Computed values

With r2SCAN meta-GGA, we obtain for the dangling orbital on arsenic coordinated by two Ga and one Al in the vicinity of the interface that Al₂O₃ forms with the As-terminated (001) surface of GaAs (1.0 Å into the GaAs from interface 2, the lower As-terminated (001) face of GaAs against Al2O3, total charge 0, reaction: As-H → bare As + H on a nearby anion) (remark: one path at one site in one model; not checked against measurements) an energy of the initial state relative to the neutral passivated site alone of 0.02 eV, an energy of the transition state relative to the neutral passivated site alone of 1.83 eV and an energy of the final state relative to the neutral passivated site alone of 1.37 eV. Calculations on the Mg(Ga)-Mg(Ga) complex in 3C-GaP (charge -1, spin 1/2, about C2v symmetry, nucleus: Mg with 4 P at 2.45 to 2.49 Å, part of the defect, 2.49 Å from the atom with the most spin, mean of 2 alike) with DD-PBE0 on HSE06 geometries (remark: probably depends on the cell's size; the isotropic part lacks core polarization) yield an A_iso(²⁵Mg) of 2.20 MHz and an anisotropic ²⁵Mg hyperfine coupling constant b (A∥ = a + 2b) of -0.85 MHz.